DFT results

## MoWS<sub>4</sub>, free-standing 2D crystal
revPBE results
remark: doubtful: it includes the strain energy of another functional's geometry
energy of mixing from WS2 and MoS2 as such sheets: -2.147 meV/atom

## MoW<sub>3</sub>S<sub>8</sub>, free-standing 2D crystal
PET-OMat-S (machine-learned potential) results
remark: doubtful: the cell and its end members may not have kept one structure
energy of mixing from WS2 and MoS2 as such sheets: -0.508 meV/atom